Simulation summary

Crystal, Space group, Method, Remark, Total energy with respect to the P6422 structure [meV/atom]
TaAl2, No. 62, OFR2, doubtful: it includes the strain energy of another functional's geometry, -228.8